Calculated properties

Crystal & Symmetry & System & Theory & Remark & Highest zone-center phonon [cm-1] \\
\hline
ZrPd3 & Pm-3m & on the lattice of TiPd3 & optPBE-vdW & without LO-TO splitting & 229 \\
ScLuGe₂O₇ & C2 & - & MACE-MPA-0+D3(BJ) (machine-learned potential) & without LO-TO splitting & 884 \\
Cu₃La & R3̄m & - & DFT-PBEsol & without LO-TO splitting & 227 \\
Sc₂Sn₂Se₅ & P3̄m1 & - & rVV10 & without LO-TO splitting & 248 \\
Al₅P₂AsN₂ & I4̄m2 & P = 1.5 GPa & DFT (LDA) & without LO-TO splitting & 628 \\
AlGaScN₃ & Imm2 & +0.75% uniaxial deformation along [010] & DFT-r2SCAN & without LO-TO splitting & 656 \\
CoPdCu2N & P4/mmm & -3% biaxial strain in the (001) plane & DFT-r2SCAN & without LO-TO splitting & 660 \\
Y₂CN₂O₂ & P6₃/mmc & - & DFT-PBEsol & without LO-TO splitting & 2224 \\